| Compound | Case | Method | Remark | Result |
|---|---|---|---|---|
| Si(100)-(2×1), with one H on each dimer atom | reaction [C4H9O3P]H* + MoCl5 → [C4H9O3P]MoCl4* + HCl at a full inhibitor layer of butylphosphonic acid (bound by BuPO3H2 + H* → PC4H10O3* + H2; 5.1 per nm²), less one molecule per cell,, 1.18 nm² cell | r2SCAN+rVV10 | not checked against measurements | ΔE_rxn (separated reactants → separated products) 0.29 eV |
| substrate-free 1L h-BN with one adsorbed F atom | - | rev-vdW-DF2 | depends on the cell's size; such values missed their lab check | transition level ε(0/+) measured from the VBM -0.51 eV; position of the +1/0 defect transition level relative to E_vac -6.48 eV |
| an extra Al atom in hydrogenated amorphous carbon (a-C:H) with 36% H | charge +1, mean over cells' lowest sites | r2SCAN | the glass is a bond-switching model; charge or spin leaves the guest in some cells | atoms-in-molecules (AIM) charge on Al 1.75 e; total spin moment of the cell 0 μ_B |
| amorphous In-Zn oxide (In:Zn = 2:1) | O atom (bonded to 1 In and 3 Zn; 3.99 Å from the defect) at interstitial H (charge -1; as a hydroxyl; nearest metals In at 2.6 Å, Zn at 2.7 Å, In at 2.7 Å, In at 2.7 Å and Zn at 2.8 Å) | LAK on r2SCAN geometries | such values missed their lab check; a learned potential made the glass; it may ionize in a larger cell; metals trap two of the electrons, and in HSE06 such forms are almost never as stable as charge +1; the sign means little, as η is near 1 | ¹⁷O QCC (C_Q) -0.99 MHz |